Calculated properties

PBEsol ΔSCF on r²SCAN+rVV10 geometries gives a surface Zn atom (bonded to 4 O; 1.3 Å below the adsorbate-free surface's top heavy atom; one of 2 alike) beside the adsorbed product of the step O-ZnMe* + H2O → O-Zn(OH)* + CH4 (earlier: ZnMe2 binds at O-H and loses Me as CH4) on ZnO(0001) (wurtzite, hydroxylated, 5.6 bridging OH/nm²) (adsorbate coverage of 0.92 per nm²) (remark: its lab check passed, but had no case like this; the slab has an unscreened polarization field; the slab's own field lowers the top's lines by roughly 0.2 eV against the substrate's; its calibration, in a metal, may not carry over; the product may have lower forms) a Zn 2p3/2 BE (vs. E_vac of the adsorbate-free surface, one-point calibration to experiment) of 1024.36 eV.